Computed values

| formula | symmetry | theory | result |
|---|---|---|---|
| BaEuMnS3 | Cmcm | r²SCAN+rVV10 | average Bader charge of Ba 1.49 e; average Bader charge of Eu 1.53 e; average Bader charge of Mn 1.05 e; average Bader charge of S -1.35 e |
| triclinic RbMnSeCl6 | No. 1 | r²SCAN+U+rVV10 | average Bader charge of Rb 0.88 e; average Bader charge of Mn 1.56 e; average Bader charge of Se 0.66 e; average Bader charge of Cl -0.52 e |